{"compound": "bis(N,N'-diisopropylacetamidinato)nickel adsorbed on α-cristobalite SiO2(101) with 4.9 single silanols per nm²", "system": "coverage 0.61 × 10¹⁴ cm⁻², molecular state", "method": "r2SCAN+rVV10", "length of the shortest O-H···N H-bond, measured from the surface H atom to the acceptor [Å]": 1.72, "largest change in Ni–N bond distance upon adsorption [Å]": -0.074, "largest change in C–N bond distance upon adsorption [Å]": 0.052, "largest C-C bond length change upon adsorption [Å]": -0.010}